DFT results

Task: estimate the PET-OMat-S (machine-learned potential) result for Co6 Ga6 Mg1 (P6/mmm).
Answer: Voigt–Reuss–Hill shear modulus 39.52 GPa, aggregate Young's modulus Y (VRH) 107.1 GPa, elastic constant C11 179.0 GPa, elastic constant C12 132.2 GPa, elastic constant C13 66.06 GPa and elastic constant C33 216.9 GPa

Q: What does LDA give for Fe1 Ge1 Ni2 (P4/mmm) (+2% biaxial strain parallel to (001)) (remark: not the ground state)?
A: The electronic DOS in a window of about ±0.2 eV centered on the Fermi energy is 0.891 states/eV per atom, the average v_F is 1.890 10⁵ m/s, the spin polarization around the Fermi energy is -66.05 % and the maximum spin magnetic moment on a single atom is 2.131 Bohr magnetons.

Q: What does LDA give for Br4 Sn1 (P2_1/c) (P = 2 GPa)?
A: The harmonic average of the effective mass of holes over crystal directions is 0.843 mₑ.

Q: What does PBE give for B3 Fe1 Pt6 Zn5 (Cmcm)?
A: The unit cell dimension a is 2.742 Å, the lattice parameter b is 27.87 Å and the c is 10.60 Å.

Task: estimate the PBE result for Ge5 Si3 (P3m1) (P = 6 GPa).
Answer: ΔV/V -6.887 %

Task: estimate the r2SCAN result for Cd4 Cl1 I1 P6 (C2).
Answer: harmonic average of the effective mass of holes over crystal directions 0.529 mₑ

Task: estimate the SCAN result for As1 Bi1 Co1 Rh1 (P3m1).
Answer: electronic DOS in a window of about ±0.2 eV centered on the Fermi energy 0.665 states/eV per atom and average v_F 4.780 10⁵ m/s

Q: What does PBE give for vacancy-ordered double perovskite Rb2TeCl6?
A: The m_e* is 0.67 mₑ.

Q: What does SCAN give for a nanosheet of Bi1 S3 Sb1 (+3% in-plane biaxial strain)?
A: The m_e* is 0.15 mₑ.

Q: What does PBE+D3(BJ) give for Ga4 S1 Se2 Te1 (P3m1) (P3m1 chemical order, 12% hetero-pairs)?
A: The enthalpy of formation is -0.5 eV atom⁻¹.

Task: estimate the PBE result for Ag2 Ge1 K2 Se4 (Fddd).
Answer: V/N 29 Å³ per atom

Task: estimate the PBEsol result for Ag2 Cu1 Sn1 (Pmm2) (-1% [010] uniaxial strain).
Answer: V/N 17 Å³ per atom

Q: What does PET-OMat-S (machine-learned potential) give for Cl6 Na2 Sn1 (Fm-3m)?
A: The V/N is 28 Å³ per atom.

Task: estimate the PBEsol result for Hf3 N4 Zr1 (C2/m) (with the lattice vectors of ZrTi3N4).
Answer: electronic DOS in a window of about ±0.2 eV centered on the Fermi energy 0.267 states/eV per atom

Task: estimate the PBEsol result for HfMoNi (Imma) (-1.5% biaxial strain in the (001) plane, other dimensions held).
Answer: average distance from each atom to its closest neighbor 2.596 Å, shortest bond length from Mo to its first coordination sphere 2.432 Å and longest Mo bond length in the first coordination shell 2.552 Å

Q: What does PBEsol give for Hf1 O6 Pb2 Ti1 (P4/mmm) (remark: doubtful)?
A: The enthalpy of formation is -2.4 eV atom⁻¹.